Relaxed structures from a DFT study of Ga on Al's site next to Ga on Al's site in AlN (P63mc)

They can include metastable forms, forms that only their symmetry keeps from distorting, and reference structures, such as a clean host or a free molecule. Many lattices were held, and may come from another functional. Learned potentials proposed many of the starting structures, and made any amorphous part.

A supercell with the defect (78 Al, 2 Ga and 80 N atoms), relaxed in r2SCAN:
160
Lattice="-12.4285 0 0 6.2142 -5.3817 9.9579 -1.5536 13.4542 0" pbc="T T T"
Al -12.434 1.803 0.001
Al -9.317 1.803 0.003
Al -6.214 1.793 0.001
Al -3.107 1.795 0.002
Al -10.875 4.486 0.001
Al -7.766 4.487 0.001
Al -4.662 4.484 0.001
Al -1.555 4.488 0.001
Al -12.428 7.175 -0.001
Al -9.32 7.174 0.002
Al -6.214 7.177 0.002
Al -3.11 7.173 0.001
Al -10.871 9.857 -0.001
Al -7.767 9.866 0
Al -9.312 12.556 0.002
Al -6.215 12.556 0.001
N -10.834 -0.873 1.944
N -7.764 -0.898 1.901
N -4.665 -0.897 1.9
N -1.594 -0.873 1.883
N -9.319 1.798 1.902
N -6.215 1.793 1.901
N -3.11 1.798 1.901
N 0 1.794 1.902
N -10.874 4.483 1.901
N -7.767 4.487 1.901
N -4.662 4.484 1.901
N -1.553 4.484 1.901
N -9.321 7.175 1.901
N -6.214 7.177 1.902
N -3.11 7.169 1.9
N 0.003 7.17 1.899
N -1.553 9.817 1.882
N -10.876 9.866 1.9
N -7.768 9.866 1.9
N -4.66 9.867 1.9
Al -10.871 0.915 2.506
Al -7.768 0.896 2.491
Al -4.661 0.898 2.49
Al -1.558 0.906 2.493
Al -9.319 3.591 2.49
Al -6.215 3.587 2.489
Al -3.108 3.59 2.489
Al -0.001 3.589 2.491
Al -10.874 6.276 2.49
Al -7.767 6.28 2.49
Al -4.663 6.276 2.49
Al -1.553 6.278 2.489
Al -9.321 8.969 2.489
Al -6.214 8.97 2.49
Al -3.113 8.96 2.49
Al 0.005 8.961 2.492
Al -10.859 11.655 2.505
Al -7.767 11.66 2.491
Al -4.67 11.661 2.492
Ga -1.561 11.655 2.511
N -9.318 -1.795 4.401
N -6.214 -1.792 4.39
N -3.106 -1.792 4.39
N -7.768 0.897 4.391
N -4.66 0.897 4.39
N -1.553 0.897 4.393
N 1.553 0.901 4.401
N -9.321 3.588 4.39
N -6.215 3.587 4.388
N -3.106 3.588 4.388
N -0.001 3.588 4.391
N -7.767 6.28 4.39
N -4.661 6.279 4.39
N -1.553 6.279 4.388
N 1.553 6.278 4.389
N -9.323 8.97 4.388
N -6.213 8.971 4.39
N -3.106 8.97 4.389
N -0.001 8.97 4.391
N -0.003 -1.796 4.463
Al -7.766 -0.896 4.985
Al -4.661 -0.896 4.981
Al -1.562 -0.892 4.998
Al 1.56 -0.893 4.995
Al -9.32 1.796 4.983
Al -6.214 1.793 4.979
Al -3.108 1.795 4.98
Al -0.002 1.795 4.986
Al -7.767 4.484 4.976
Al -4.661 4.483 4.975
Al -1.554 4.485 4.979
Al 1.553 4.484 4.979
Al -9.322 7.176 4.976
Al -6.214 7.176 4.978
Al -3.106 7.175 4.976
Al 0 7.175 4.979
Al -7.769 9.868 4.976
Al -4.658 9.868 4.978
Al -1.554 9.856 4.998
Al 1.553 9.865 4.985
N -6.217 -3.585 6.872
N -3.103 -3.585 6.875
N 0 -3.593 6.892
N 3.106 -3.588 6.882
N -7.767 -0.896 6.882
N -4.661 -0.897 6.88
N -1.557 -0.894 6.892
N 1.557 -0.895 6.891
N -6.214 1.792 6.878
N -3.107 1.793 6.879
N -0.001 1.794 6.884
N 3.108 1.793 6.881
N -7.768 4.481 6.874
N -4.66 4.48 6.871
N -1.554 4.485 6.879
N 1.553 4.484 6.877
N -9.324 7.177 6.874
N -6.214 7.176 6.879
N -3.104 7.177 6.873
N 0 7.175 6.877
Al -6.214 -1.793 7.47
Al -3.108 -1.793 7.474
Al 0 -1.794 7.471
Al 3.109 -1.794 7.473
Al -7.767 0.898 7.471
Al -4.66 0.897 7.469
Al -1.554 0.9 7.475
Al 1.554 0.899 7.474
Al -6.213 3.587 7.464
Al -3.107 3.587 7.468
Al 0 3.589 7.47
Al 3.106 3.587 7.466
Al -7.772 6.276 7.457
Al -4.655 6.275 7.455
Al -1.553 6.279 7.468
Al 1.552 6.278 7.465
Al -6.214 8.976 7.456
Al -3.109 8.967 7.473
Al 0.001 8.967 7.474
Al 3.108 8.971 7.466
N -4.66 -4.432 9.346
N -4.617 6.253 9.345
N -1.556 -4.486 9.372
N 1.555 -4.485 9.373
N 4.661 -4.481 9.365
N -6.217 -1.787 9.369
N -3.105 -1.787 9.372
N 0 -1.795 9.372
N 3.108 -1.793 9.372
N -4.66 0.897 9.369
N -1.552 0.899 9.373
N 1.552 0.896 9.372
N 4.66 0.899 9.37
N -6.211 3.586 9.363
N -3.103 3.583 9.368
N 0 3.588 9.37
N 3.101 3.582 9.364
N -7.809 6.255 9.351
N -1.549 6.278 9.367
N 1.547 6.277 9.363
Al 4.656 4.471 9.948
Al 3.094 7.179 9.949
Al 1.553 4.485 9.957
Ga -6.21 7.179 9.955
